DFT results

At the SCAN level, orthorhombic Ir1 O4 Ta1 [Pmn2$_1$] (remark: doubtful: it includes the strain energy of another functional's geometry) shows an E$_f$ of -1.96 eV per atom.
At the r2SCAN level, Cu2IrAl3 [P4/mmm] shows an E$_f$ of -0.49 eV per atom.
At the LDA level, CaH2 [Fm-3m] shows an E$_f$ of -0.68 eV per atom. In experiments on CaH2 (Pnma), the formation enthalpy is -192.5 kJ/mol (combustion or solution calorimetry).
At the TPSS level, monoclinic ordered Ge$_{0.2}$Si$_{0.8}$C [Cm] (remark: doubtful: it includes the strain energy of another functional's geometry) shows an E$_f$ of -0.24 eV per atom.
According to HSE06, monoclinic Na2 S4 Sb1 Sc1 [P2/m] (remark: doubtful: it includes the strain energy of another functional's geometry) has an E$_f$ of -1.29 eV per atom.
According to rMS-RPBEl, Pt2PdNi3 [P3m1] (remark: doubtful: it includes the strain energy of another functional's geometry) has an E$_f$ of -0.02 eV per atom.
According to r²SCAN-L, Zn2AlO4 [I4/mmm] (remark: doubtful: it includes the strain energy of another functional's geometry) has an E$_f$ of -1.63 eV per atom.
At the SCAN+rVV10 level, tetragonal C1 S2 [P4$_2$/mnm] shows an E$_f$ of 0.23 eV per atom.
According to PBEsol, rhombohedral As5 In7 Sb2 [R3m] has an E$_f$ of -0.14 eV per atom.
At the SevenNet-0 (machine-learned potential) level, zinc-blende MoN shows an E$_f$ of -0.17 eV per atom. Experimentally, MoN (phase not stated) has a formation enthalpy of -70 kJ/mol, or -0.363 eV/atom.
According to MACE-MPA-0 (machine-learned potential), rhombohedral In1 Te2 Tm1 [R$\bar{3}$m] has an E$_f$ of -0.97 eV per atom.
At the SOGGA level, orthorhombic Fe2 Rh5 Si1 [Pbam] shows an E$_f$ of -0.31 eV per atom.
At the N12 level, tetragonal Co3 Hf2 Zr1 [P4/mmm] (remark: doubtful: it includes the strain energy of another functional's geometry) shows an E$_f$ of -0.40 eV per atom.
According to rev-vdW-DF2, monoclinic Pd1 S2 Si1 Te1 [C2/m] has an E$_f$ of -0.45 eV per atom.
According to optB88-vdW, monoclinic Hf2 S1 Se5 V1 [Cm] (remark: doubtful: it includes the strain energy of another functional's geometry) has an E$_f$ of -1.24 eV per atom.
At the PET-OMat-S (machine-learned potential) level, tetragonal Li8 Pt1 [I4/mmm] shows an E$_f$ of -0.19 eV per atom.